Simulation summary

| Compound | Symmetry | Method | Result |
|---|---|---|---|
| AmNaO<sub>6</sub>SrW | No. 8 | HSE06 | theoretical least direct gap 3.17 eV |
| Sc2Ag2Zn15 | R-3m | r2SCAN | mean Bader charge (Sc) 1.55 e; mean Bader charge (Ag) -0.41 e; mean Bader charge (Zn) -0.15 e |
| Zn2InGaO5 | P63/mmc | r2SCAN | formation energy -1.83 eV/atom |
| La<sub>2</sub>Na<sub>3</sub>PuTe<sub>6</sub> | No. 12 | r2SCAN+rVV10 | volume 33.6 Å³/atom |
| Ga<sub>2</sub>MnO<sub>4</sub> | No. 74 | r2SCAN+U | volume 10.7 Å³/atom |
| shandite-type Ni<sub>3</sub>Pb<sub>2</sub>Se<sub>2</sub> | No. 166 | r2SCAN | net magnetic moment 0.04 μB/atom |
| CoInS<sub>3</sub>Ta | No. 11 | r2SCAN | volume 20.3 Å³/atom |
| IrSbSe | No. 29 | r2SCAN | r2SCAN gap without the coupling 1.12 eV |